First-principles data

According to the learned potential PET-OMATPES, at its own relaxed structure and not DFT's, Gd$_{9}$N$_{7}$O$_{3}$ (space group R3m) has a MLIP-relaxed volume of 15.24 A^3/atom, a formation energy ΔE$_{f}$ with structures relaxed and evaluated by a machine-learned interatomic potential of -2.273 eV atom⁻¹ and a ΔE$_{MLIP}$ vs. competing phases (all phases MLIP-relaxed) of 38 meV/atom.